First-principles data

1. Al4Ga2LaPt [P4/mmm, tetragonal]: HSE DOS within ~0.4 eV of EF 0.174 states/eV per atom
2. MgO3Zn2 [C222_1, orthorhombic], Al incorporated on the Mg sublattice (Al_Mg), substitution level 1/8: r²SCAN cell parameter a 4.537 angstrom, length of lattice vector b 13.69 angstrom, length of lattice vector c 4.561 angstrom, ⟨dNN⟩ (dopant site, 4-fold coordination) 1.791 angstrom, relative variation of the volume per atom -0.012 %
3. AlCd3InO6 [R3m, rhombohedral], neutral vacancy on the O sublattice (V_O) (site 6 of 6), 33-atom simulation cell: r²SCAN-L calculated largest eigenvalue gap in the neighborhood of the Fermi level 0.644 eV, calculated E_gap (HOMO-LUMO) 0.644 eV
4. NTi2Zn [P6_3/mmc, hexagonal], (10-10) facet, 5.2 Å slab: HSE calculated energy band gap 0.00 eV
5. BiMgZn, neutral antisite Mg on the Bi sublattice (Mg_Bi) in a sheet, 24-atom cell, chemical potentials of the pure elements: r²SCAN energy of formation 1.06 eV
6. Hg4MgSTe4 [I-4m2, tetragonal], (100) facet, 6.8 Å slab: r²SCAN calculated energy band gap 0.90 eV
7. orthorhombic bismuth vanadium tetraoxide, (010) facet, 17.8 Å slab: HISS E_vac − E_CBM 4.36 eV
8. Ag8In2Sn [C2/m, monoclinic]: GGA-PBEsol volume per atom 18.1 A^3/atom
9. Si9Sn [Cm, monoclinic], Ge incorporated on the Si sublattice (Ge_Si) (site 1 of 5), substitution level 1/27: r²SCAN energy of substitution 0.01 eV
10. rutile TiO2 [P42/mnm], Br substituting for O, 12.5% Br: DFT-LDA (remark: doubtful) cell spin magnetic moment 0.049 Bohr magnetons, largest local spin magnetic moment μ_spin 0.016 Bohr magnetons
11. CoSSe [P3m1, trigonal]: r²SCAN+rVV10 DOS within ~0.2 eV of EF 0.580 states/eV per atom, mean Fermi velocity ⟨vF⟩ 4.194 10⁵ m/s
12. Y3NiIn5 [P-62m], (10-10) surface, 12.8 Å film: r²SCAN E_surf 1.00 J/m2
13. Mo4TaTi2W2 [C2/m, monoclinic], (001) facet, 6.7 Å slab: r²SCAN+SOC E_vac − EF 4.62 eV
14. La6NbO12 [R-3, rhombohedral], (10-11) facet, 13.2 Å slab: r²SCAN+D3(BJ)-ATM E_vac − EF 5.41 eV
15. HfS6SnTi [Cm, monoclinic], atomically thin sheet, layer count 1: r²SCAN+D3(BJ) cleavage energy 0.33 J/m2
16. Ag3La5 [P4/mmm, tetragonal]: r²SCAN+SOC DOS within ~0.4 eV of EF 1.163 states/eV per atom
17. AgCr2H4O10Sc [P-1, triclinic], neutral interstitial H (H_i), 36-atom simulation cell: HSE (remark: doubtful) calculated largest eigenvalue gap in the neighborhood of the Fermi level 2.605 eV
18. Co2Ni3 [I4/mmm, tetragonal], (101) facet, 9.7 Å slab: r²SCAN E_surf 2.58 J/m2
19. Al5MnPd4 [P4/mmm, tetragonal]: r²SCAN calculated energy band gap 0.00 eV
20. Co4HfZn8 [C2/m, monoclinic], neutral vacancy on the Zn sublattice (V_Zn) (14-fold site), 26-atom simulation cell: r²SCAN mean outward displacement of first-shell atoms from the defect site -0.047 angstrom, displacement d_max of the most displaced host atom 0.569 angstrom
21. YSeO3F [P21/m], (010) surface, 3.5 Å film: HSE E_surf 0.54 J/m2
22. LaPtInGa2 [P4/nmm], (100) surface, 6.6 Å film: HSE E_vac − EF 4.00 eV
23. CaSb [R3m, rhombohedral], (11-20) facet, 9.7 Å slab: rev-vdW-DF2 (remark: doubtful: it includes the strain energy of another functional's geometry) E_surf 0.82 J/m2
24. AgCa5 [C2/m, monoclinic]: r²SCAN cell parameter a 13.20 angstrom, length of lattice vector b 3.854 angstrom, length of lattice vector c 9.450 angstrom
25. Cd2HgMgTe4 [P3m1, trigonal]: HSE calculated energy band gap 1.12 eV
26. Pt5Se8Te2 [P-3m1, trigonal]: GFN1-xTB (tight binding) DOS within ~0.4 eV of EF 0.346 states/eV per atom
27. Ga3NiSr [I4mm, tetragonal], neutral vacancy on the Ga sublattice (V_Ga) (5-fold site), 25-atom simulation cell: r²SCAN mean outward displacement of first-shell atoms from the defect site 0.338 angstrom, displacement d_max of the most displaced host atom 0.338 angstrom
28. B2CaLaNi6Pt2 [P6/mmm, hexagonal], neutral antisite Ni on the B sublattice (Ni_B), 36-atom cell, chemical potentials of the pure elements: HSE (remark: doubtful: it includes the strain energy of another functional's geometry) energy of formation 3.66 eV
29. ErCrO4 [I41/a], (001) surface, 5.6 Å film: PBEsol+DMFT maximum PM-phase persistent d-shell moment 0.930 Bohr magnetons, maximum equal-time d-shell moment 1.768 Bohr magnetons, QP mass enhancement 2.920
30. D88 pentatitanium trisilicide, Cu incorporated on the Si sublattice (Cu_Si), 16.7% Cu-doped: DFT-LDA DOS within ~0.4 eV of EF 0.871 states/eV per atom
31. N2PW3 [P-62c, hexagonal]: mBEEF volume per atom 11.5 A^3/atom
32. AuPdSb4 [P4/mmm, tetragonal]: GGA-PBEsol cell parameter a 4.670 angstrom, length of lattice vector c 6.750 angstrom, crystallographic density Dx 8.915 g/cm3, average distance from each atom to its closest neighbor 2.859 angstrom, mean interatomic distance between gold and its 8 nearest neighbouring atoms 2.915 angstrom